Computed values

We ran HSE06 on r²SCAN geometries on an In atom (bonded to 5 O at 2.10 to 2.20 Å) in amorphous In-Ga-Zn oxide (In:Ga:Zn = 1:2:1) (defect-free, quenched sample 1) (remark: such values missed their lab check, which had only other elements; a learned potential made the glass) and found that its quadrupole coupling C_Q of ¹¹⁵In is 246 MHz.
When the etch step (*O)3Ti(OH) + HF(g) → (*O)3TiF + H2O(g) (HF replacing OH; Ti in place of the reacting Si atom) on α-cristobalite SiO2(101) at a single-silanol coverage of 4.9 groups/nm² (in-plane cell area of 1.63 nm²) is calculated with r²SCAN+rVV10, the zero-point correction to the reaction energy (from the separated reactants to the separated products) is 0.02 eV.
When an In atom (bonded to 6 O at 2.14 to 2.24 Å) in amorphous In-Ga oxide (In:Ga = 3:1) (defect-free, quenched sample 4) is calculated with HSE06 on r²SCAN geometries (remark: such values missed their lab check, which had only other elements; a learned potential made the glass), the quadrupole coupling C_Q of ¹¹⁵In is -108 MHz.
We ran PBE0-D3(BJ)/SMD//B3LYP-D4 on the aqueous cleavage of the Si-N bond of Si(NHSiH3)2F-NHSiH3 (a cluster model of silicon nitride) by NH2OH (by its O) (3 additional explicit water molecules, 1 M etchant, associative mechanism) (remark: this method missed its lab check; the change with temperature is unreliable; ωB97M-V's Si-N barriers are far below those from measured etch rates) and found that its log10 of the Eyring rate per bond in s⁻¹ (80 °C, 1 mol/L of etchant) is 1.6.
When the gas-phase ion-pair formation e⁻ + Hf(MeCp)2Me(OMe) → Hf(MeCp)2(OMe)⁺ + CH3⁻ + e⁻ is calculated with r²SCAN-D4//ωB97X-D3(BJ) (remark: not checked against measurements), the thermochemical threshold energy at 0 K is 8.06 eV.
When an O atom (bonded to 2 In, 1 Ga and 1 Zn at 1.80 to 2.48 Å) in amorphous InGaZnO4 of low density (5.53 g/cm³) (defect-free, quenched sample 5) is calculated with LAK on r²SCAN geometries (remark: such values missed their lab check; a learned potential made the glass), the quadrupole coupling C_Q of ¹⁷O is 2.60 MHz.
We ran rev-vdW-DF2 on the reaction iPr-dad* → CH3CH(CH3)NCHCNCH(CH3)CH3* + H* on Co/Si-terminated CoSi(100) (iPr-dad: 1,4-diisopropyl-1,4-diazabutadiene) (remark: not checked against measurements) and found that its reaction energy (each species adsorbed separately) is -0.22 eV.
When the reaction Hf(NMe2)4 → C8H23HfN4* + H* (by C-H scission; Hf(NMe2)4 = tetrakis(dimethylamido)hafnium) at a full inhibitor layer of (dimethylamino)trimethylsilane (bound by SiMe3(NMe2) → SiC5H14N* + ½ H2; 2.0 per nm²), less one molecule per cell, on clean W(110) (cell footprint 1.48 nm², gas pressure set to 10 Pa) is calculated with transition-state theory on rev-vdW-DF2//r²SCAN+rVV10 (remark: not checked against measurements; an unconfirmed saddle; with estimated vibrations), the log10 of the net rate per site in s⁻¹, ignoring competing reactions (150 °C) is 4.1, the log10 of the net rate per site in s⁻¹, ignoring competing reactions (250 °C) is 4.1 and the log10 of the net rate per site in s⁻¹, ignoring competing reactions (350 °C) is 4.0.
We ran LC-ωPBE-D3(BJ)/SMD//B3LYP-D4 on the aqueous SiF3-OSi(NH2)3 + HF reaction (Si–O cleavage, silicon oxynitride cluster model) (3 additional explicit water molecules, 1 M etchant, associative mechanism) (remark: this method missed its lab check) and found that its Gibbs energy of the fourth transition state relative to the separated reactants (H transfer, 25 °C) is -15.8 kJ/mol, its Gibbs energy of the fourth intermediate relative to the separated reactants (adduct, 25 °C) is -21.0 kJ/mol, its Gibbs energy of the fifth transition state relative to the separated reactants (Si-O breaks, 25 °C) is -17.0 kJ/mol and its Gibbs energy of the product complex relative to the separated reactants (25 °C) is -39.9 kJ/mol.
We ran r²SCAN on an O atom (bonded to 1 In and 3 Zn; 2.66 Å from the defect) at interstitial H (charge +1; as a hydroxyl; nearest metals Zn at 2.3 Å, Zn at 2.4 Å, Zn at 2.5 Å, Zn at 2.6 Å and Zn at 2.7 Å) in amorphous oxide of In and Zn in the atomic ratio 1:3 (remark: such values missed their lab check; a learned potential made the glass) and found that its quadrupole coupling C_Q of ¹⁷O is -1.38 MHz and its field-gradient asymmetry η is 0.31.
We ran rev-vdW-DF2//r²SCAN+rVV10 on the reaction O-H* + GaMe3 → O-GaMe2* + CH4 (GaMe3 = trimethylgallium) at a full inhibitor layer of aniline (bound by aniline + OH* → C6H6N* + H2O; 4.5 per nm²) on a-Al2O3 (7.2 OH/nm²) (supercell area of 1.11 nm²) (remark: not checked against measurements; one patch of a glass that a learned potential made; the slab has a lower form) and found that its transition-state energy (relative to the separated reactants) is 1.19 eV, its activation barrier (from the adsorbed state) is 1.54 eV, its shift of the transition-state energy by the inhibitor (inhibited less uninhibited surface, each at its best site) is 1.87 eV, its reaction energy (from the separated reactants to the adsorbed products) is 0.47 eV and its reaction energy (from the separated reactants to the separated products) is -0.77 eV.
When an H atom (neighbours In at 1.74 Å (which has 4 O), In at 2.38 Å (6 O); nearest O at 2.38 and 2.73 Å) at interstitial H (charge -1; as H on metal; nearest metals In at 1.7 Å, In at 2.4 Å, In at 3.1 Å, Zn at 3.3 Å and Zn at 3.6 Å) in a-InGaZnO (In:Ga:Zn = 4:2:3) is calculated with r²SCAN (remark: such values missed their lab check, which had only other elements; a learned potential made the glass; usually not the lowest form at this charge), the quadrupole coupling C_Q of ²H is 0.055 MHz and the field-gradient asymmetry η is 0.25.
When an In atom (bonded to 5 O; 3.12 Å from the defect) at interstitial H (charge -1; as a hydroxyl; nearest metals Zn at 2.5 Å, Ga at 2.8 Å, In at 2.8 Å, In at 3.0 Å and In at 3.0 Å) in a-InGaZnO (In:Ga:Zn = 2:1:1) is calculated with r²SCAN (remark: not checked against measurements; a learned potential made the glass; it may ionize in a larger cell; metals trap two of the electrons, and in HSE06 such forms are almost never as stable as charge +1; without the cell's charged background, about 0.2 eV higher per unit of positive charge; with the core hole its sign may differ), the initial-state In 1s binding-energy shift (relative to its element's mean in the defect-free film) is -0.28 eV and the initial-state In 1s binding-energy shift (relative to the same atom without the defect) is 0.09 eV.
We ran HSE06 on r²SCAN geometries on a Zn atom (bonded to 4 O; to 5 O without the defect; 2.64 Å from the defect) at an O vacancy (charge 0; the missing O was bonded to 1 In and 3 Zn; nearest metals In at 1.7 Å, Zn at 1.7 Å, Zn at 1.7 Å, Zn at 2.6 Å and Zn at 3.3 Å) in amorphous oxide of In and Zn in the atomic ratio 1:1 (remark: such values missed their lab check; a learned potential made the glass) and found that its quadrupole coupling C_Q of ⁶⁷Zn is 22.3 MHz.
When Pca2_1 HfO2:Si with 3.12% Si on the cation sublattice and 1.56% uncompensated O vacancies on the O sublattice (stress-free, single Hf31SiO63 special quasirandom structure, collective polarization reversal through the nonpolar tetragonal intermediate) is calculated with r²SCAN (remark: not checked against measurements), the switching barrier is 54.1 meV per formula unit, the energy of the reversed state relative to the start, with the dopants left in place is 13.1 meV per formula unit and the spontaneous polarization (half the charge switched along c) is 48.2 μC/cm².
We ran RPBE//rev-vdW-DF2 on dissociation of adsorbed SiBr3I into SiBr3* and I* on Si-terminated C54 TiSi2(111) (remark: not checked against measurements) and found that its reaction energy (each species adsorbed separately) is -0.89 eV.
We ran PW6B95-D3(BJ)//ωB97X-D3(BJ) on the entrance-channel complex of the gas-phase Rh(CH2CHCH2)(CO) + NH3 → RhH(CH2CHCH2)(NH2)(CO) oxidative addition (calculated as a singlet) (remark: not checked against measurements) and found that its enthalpy at 298 K relative to the separated reactants is -108.8 kJ/mol.
When a free-standing Hf0.5Zr0.5O2 slab (parent phase: polar orthorhombic Pca21, orientation: (001), cation layers: 2) (polar along c, Hf and Zr ordered in alternate layers, after adsorption of 2 H2O on each face of the 26 Å² cell) is calculated with PBEsol on r²SCAN+rVV10 geometries (remark: the same calculation in r2SCAN+rVV10 missed its lab check; includes the effect of the field from its faces' net charge; it may have no barrier to the lower form; rough, as the bare film leaves this phase; only metastable), the energy change from the bare film (per H2O taken up, negative if favorable) is -1.206 eV.
When Al segregated at the Σ7 (321)[-111] symmetric tilt grain boundary in fcc Rh (one solute per 0.81 nm² of boundary area) is calculated with r²SCAN (remark: not checked against measurements; the host has moments that may be an artifact), the free-surface segregation energy from a substitutional site in bulk Rh (negative if bound) (solute at its most stable site on either fracture surface) is -0.40 eV.
We ran LAK on r²SCAN geometries on an O atom (bonded to 3 In at 2.06 to 2.17 Å) in amorphous In2O3 (quenched sample no. 3, free of defects) (remark: such values missed their lab check; a learned potential made the glass) and found that its quadrupole coupling C_Q of ¹⁷O is 2.30 MHz.
When the breaking of the Si-N bond in a cluster model of SiCN, Si(NH2)3-NHCH3, on reaction with H3PO4 in the aqueous phase (3 additional explicit water molecules, 1 M etchant, associative mechanism) is calculated with r²SCAN-D4/SMD//B3LYP-D4 (remark: this method missed its lab check), the Gibbs energy of the reactant complex relative to the separated reactants (25 °C) is -38.6 kJ/mol, the Gibbs energy of the first transition state relative to the separated reactants (Si-O forms and H transfer, 25 °C) is -13.9 kJ/mol, the Gibbs energy of the first intermediate relative to the separated reactants (adduct, 25 °C) is -100.0 kJ/mol, the Gibbs energy of the second transition state relative to the separated reactants (H transfer, 25 °C) is -79.2 kJ/mol, the Gibbs energy of the second intermediate relative to the separated reactants (adduct, 25 °C) is -83.9 kJ/mol and the Gibbs energy of the third transition state relative to the separated reactants (Si-O forms, 25 °C) is -60.8 kJ/mol.
When an O atom (bonded to 3 In and 1 Zn; 3.71 Å from the defect) at an O vacancy (charge +2; the missing O was bonded to 4 In; nearest metals In at 2.4 Å, In at 2.4 Å, In at 2.5 Å, In at 2.7 Å and Zn at 3.0 Å) in amorphous In-Zn oxide (In:Zn = 1:2) is calculated with r²SCAN (remark: not checked against measurements; a learned potential made the glass; the structure isn't a minimum in HSE06; without the cell's charged background, about 0.2 eV higher per unit of positive charge; with the core hole its sign may differ), the initial-state O 1s binding-energy shift (relative to its element's mean in the defect-free film) is 0.01 eV and the initial-state O 1s binding-energy shift (relative to the same atom without the defect) is -0.01 eV.
We ran RPBE + transition-state theory with a kT/h prefactor on a Ge dangling bond with three Ge back-bonds in the near-interface region of Ge(001) covered by GeO2 (1.5 Å into the Ge from interface 2, total charge 0, reaction: Ge-H → bare Ge + H on a nearby anion) (remark: one path at one site in one model; not checked against measurements) and found that its log10 of the zero-point-corrected forward rate per second (at 125 °C) is 8.2 and its log10 of the zero-point-corrected forward rate per second (at 400 °C) is 10.4.
When an ordered monolayer of the phosphonic acid C12H11O3P (R-PO(OH)2 → RPO3H* + ½ H2, R = biphenyl-4-yl) on bare Ru(0001) is calculated with BEEF-vdW on rev-vdW-DF2 geometries (remark: not checked against measurements; a small difference, which magnifies errors), the reaction energy per added molecule (on going from 3.17 to 3.97 per nm², negative if favourable) is -1.9 eV and the reaction energy per added molecule (on going from 3.97 to 4.54 per nm², negative if favourable) is 0.0 eV.